DFT (PBEsol) gives Cd3ZnHg2O6 [C2/m] (C2/m order with 33% unlike pairs) an energy relative to the C2/m order with 67% unlike pairs of -17.54 meV/atom.
DFT (r2SCAN) gives LaVS4 [I41/a, #88] an elastic Debye temperature of 252.6 K.
hybrid DFT (HSE06) gives ScRuIn5 [P4/mmm] (remark: without LO-TO splitting) a top optical phonon of 216 cm⁻¹.
DFT (PBEsol) gives GdSc2ZnN [P4/mmm, #123] an elastic constant C12 of 80.80 GPa, an elastic constant C13 of 37.80 GPa, an elastic constant C33 of 214.6 GPa, an elastic constant C44 of 61.10 GPa, a Poisson's ratio (Hill average) of 0.232 and a longitudinal speed of sound in a polycrystal of 5.595 km/s.
DFT (PBEsol) predicts that anosovite-type tritantalum pentanitride (+3% uniaxial strain along [100]) has an energy relative to the unstrained cell of 9.425 meV/atom and a uniaxial stress, positive in tension of 8.192 GPa.
hybrid DFT (HSE06) predicts that ordered Ba0.5Ca0.5Cu4P2 [C2/m, #12] (+1.5% biaxial strain in the (100) plane, other dimensions held) has a calculated band gap of 0.00 eV.
EV93 gives rh-diindium trioxide (-1.5% uniaxial strain along [1-100]) a calculated band gap of 1.69 eV. Measurements on unstrained In2O3 (corundum type, R-3c) find a band gap of 3.0 eV (approximate).
MACE-MPA-0 (machine-learned potential) predicts that Y2ZrC3 [P-3m1] has a volume of 15.3 Å³ per atom.